| Crystal | System | Functional | Remark | log10 of the reaction efficiency k/k_coll at 100 °C in the high-pressure limit | log10 of the reaction efficiency k/k_coll at 200 °C in the high-pressure limit | log10 of the reaction efficiency k/k_coll at 300 °C in the high-pressure limit | log10 of the reaction efficiency k/k_coll at 400 °C in the high-pressure limit |
|---|---|---|---|---|---|---|---|
| gas-phase reaction WCl5 + Si(NH2)(OSiH3)3 → W(NHSi(OSiH3)3)Cl4 + HCl | second reactant: a molecular model of an amino group on oxide; surface modeled: silicon oxynitride | transition-state theory with Eckart tunneling on ωB97M-V//ωB97X-D3(BJ) | not checked against measurements; strong spin-orbit coupling is left out | -7.7 | -7.6 | -7.6 | -7.5 |
| the gas-phase ligand exchange Pt(CH3)Cl(CO)2 + Al(CH3)3 → Pt(CH3)2(CO)2 + Al(CH3)2Cl | - | transition-state theory with Eckart tunneling on ωB97M-V//ωB97X-D3(BJ) | not checked against measurements; overstated, as the saddle lies below the reactants | -4.0 | -4.5 | -4.8 | -4.9 |